- MgCp2 adsorbed on bare cubic TaN(100), distorted, molecular adsorbate, areal density 0.65 nm⁻²: r2SCAN+rVV10 (remark: partly dissociated, with a bond stretched by over 18%; the thin slab distorts; the surface is metastable, as it has a lower form) shortest C-Ta bond length between adsorbate and surface 2.28 angstrom, largest Δr(Mg–C) upon adsorption 1.990 angstrom, largest C-C bond length change upon adsorption 0.209 angstrom, largest Δr(C–H) upon adsorption 0.033 angstrom